[r2SCAN] B2 MgDy: elastic constant (C11) = 53.1 GPa, elastic constant (C12) = 36.9 GPa, elastic constant (C44) = 40.9 GPa